Simulation summary

Q: What does LDA give for a two-dimensional structure of Nb₃WS₄Se₄?
A: The density of states within about 0.2 eV of the Fermi energy is 0.621 states/eV per atom.

Task: estimate the LDA result for In₃Ga₃S₂Se₄ [#8] (-3% axial strain in the [100] direction) (remark: doubtful: the gap is so narrow that the bands may be inverted).
Answer: electron effective mass 0.07 mₑ

Task: estimate the PBE result for Ta₃Nb₄N₇ [#139] ((001) in-plane biaxial strain of -3%).
Answer: theoretical energy band gap 0.00 eV

Q: What does PBEsol give for ScTiAl₂O₆ [#146]?
A: The heat of formation is -3.14 eV per atom.

Task: estimate the PBE result for H₄CoO₂BrCl [#8] (spin-polarized, FM).
Answer: total magnetic moment per atom 0.33 μ_B/atom

Task: estimate the LDA result for TaHfC₂ [#164].
Answer: heat of formation -0.40 eV per atom

Task: estimate the LDA result for InAlO₃ [#155].
Answer: V/N 10.4 Å^3/atom

Q: What does LDA give for ZrTiNi₂Si₄ [#6] ((010) in-plane biaxial strain of +3%)?
A: The V/N is 13.7 Å^3/atom.